NbPd₂ [#71]; LDA; density of states within about 0.2 eV of the Fermi level: 0.594 states/eV per atom; mean Fermi velocity: 5.733 10⁵ m/s
AuInSn [#131]; LDA; density of states within about 0.2 eV of the Fermi level: 0.333 states/eV per atom; energy relative to the F-43m structure: -0.94 meV/atom